{"formula": "rhombohedral ordered K₀.₅Li₀.₅NbO₃", "sg": "R3", "xc": "DFT (r2SCAN)", "remark": "doubtful: the cell and its end members may not have kept one structure", "energy of mixing ΔE_mix (reference states: LiNbO₃ and KNbO₃, both in space group R3c) [meV atom⁻¹]": 58.78}